Calculated properties

[HSE06-D3(BJ)//r2SCAN+rVV10] H-Si(110) surface, reaction Ga(CH3)3(g) + H* → Ga(CH3)2* + CH4(g) (exchange with a surface group; the two bonds swap partners) at a surface Si atom, 1.25 nm² cell (remark: not checked against measurements): adsorption energy prior to reaction (negative values indicate binding) = -0.50 eV, ΔE from infinitely separated reactants to infinitely separated products = -0.96 eV, energy of the adsorbed products relative to the separated reactants, prior to desorption = -1.10 eV, desorption energy of the gaseous byproduct = 0.14 eV
[optB88-vdW//r2SCAN+rVV10] AlN(0001), with NH2 on three in four of the top Al atoms and NH3 on the rest, bis(2,4-dimethylpentadienyl)ruthenium adsorbed, 1.00 nm² cell (remark: not checked against measurements; the polar slab has an unscreened field): non-dissociative adsorption energy (negative if bound) = -0.87 eV